Simulation summary

[r2SCAN+rVV10] substitutional vanadium at the Mo site with an adjacent H adatom in free-standing monolayer 2H-MoS2 (remark: a lower bound, as the guest's own compounds aren't counted; not checked against measurements): charge-neutral defect formation energy for molybdenum-rich growth, with vanadium from the body-centered cubic metal and hydrogen from H2 gas = 0.27 eV, charge-neutral defect formation energy for sulfur-rich growth, with vanadium from the body-centered cubic metal and hydrogen from H2 gas = -2.50 eV
[r2SCAN+rVV10] Ta substituting for W adjacent to V_Se in free-standing monolayer 2H-WSe2 (remark: not checked against measurements): formation energy when neutral (from bcc Ta, bcc W and solid Se) = 2.08 eV